Within BEEF-vdW, on RPBE's structures, the (001) surface of RbZr2OTe2 (P4/mmm) (remark: relaxed again to a volume 9% larger than its try's) is found to have an adsorption energy ΔE_ads of H₂O calculated with the BEEF-vdW functional of -0.49 eV.

The (0001) surface of Ni₅Zn₃GaAs (R3m) was studied in r2SCAN (remark: on the second side of (0001), next to Ni and Zn), where its dissociative chemisorption energy of H₂ with fragments on neighbouring sites at the r²SCAN level equals -0.22 eV.

Zr₂Ir₃AlGe (R3m) was studied in PBEsol, where its calculated E_g^dir equals 0.89 eV.

Within r2SCAN, the (011) surface of Pr₃Cu₄Sn₄ (Immm) is found to have a vacuum work function of 3.69 eV.